AgHf$_2$Ti in P4/mmm, no. 123; MACE-MPA-0 (machine-learned potential); formation enthalpy -0.04 eV per atom